First-principles data

Crystal  Space group  Case  Functional  Result  experiment
rhombohedral Ca2CdTeO6  R3  -  r2SCAN+D4  lowest optical phonon frequency at Γ (imaginary shown as negative) 127.2 1/cm; mean high-frequency relative permittivity 3.765; static refractive index n(0) averaged over directions 1.940; extraordinary minus ordinary refractive index -0.026  -
monoclinic InGaAl2N3Sb  Pm  same cell size and shape as InGaAl2N3As  PET-MAD-S 1.6 (machine-learned potential)  lowest optical phonon frequency at Γ (imaginary shown as negative) 53.36 1/cm  -
monoclinic zirconium(IV) molybdate  C2/m  +1.12% [100]/[010] shear strain  HSE06+D3(BJ)  lowest optical phonon frequency at Γ (imaginary shown as negative) 56.60 1/cm  -
cubic RbLi2As  Fm-3m  -  SevenNet-l3i5 (machine-learned potential)  lowest optical phonon frequency at Γ (imaginary shown as negative) 59.12 1/cm  -
tetragonal TiPtAg  P4/nmm  -  MACE-MPA-0 (machine-learned potential)  lowest optical phonon frequency at Γ (imaginary shown as negative) 76.04 1/cm  -
LiCuZn2  P63/mmc  -  PET-MAD-S 1.6 (machine-learned potential)  lowest optical phonon frequency at Γ (imaginary shown as negative) -35.58 1/cm  -
trigonal cadmium metaphosphate  P-31m  -  r2SCAN+D4  lowest optical phonon frequency at Γ (imaginary shown as negative) 148.4 1/cm; mean high-frequency relative permittivity 3.330; static refractive index n(0) averaged over directions 1.825; extraordinary minus ordinary refractive index -0.043  -
SrLuAgSe3  Cmcm  -  DFT-r2SCAN  lowest optical phonon frequency at Γ (imaginary shown as negative) 37.63 1/cm  -
Ta2NbAsB2  Amm2  -  PET-OMAD-S (machine-learned potential)  lowest optical phonon frequency at Γ (imaginary shown as negative) 65.67 1/cm  -
scheelite-type barium tungsten oxide  -  at a pressure of 4.5 GPa  DFT-r2SCAN  lowest optical phonon frequency at Γ (imaginary shown as negative) 59.42 1/cm; mean high-frequency relative permittivity 3.423; static refractive index n(0) averaged over directions 1.850; extraordinary minus ordinary refractive index 0.004  BaWO4 (tetragonal, I41/a) at ambient pressure: refractive index = 1.84 (at 1064 nm)
monoclinic AgGeSeS2  C2/m  -  r2SCAN+D3(BJ)  lowest optical phonon frequency at Γ (imaginary shown as negative) 30.73 1/cm  -
rhombohedral RbBrF2  R-3m  under biaxial strain of -0.75% in the (0001) plane  HISS  lowest optical phonon frequency at Γ (imaginary shown as negative) 72.07 1/cm  -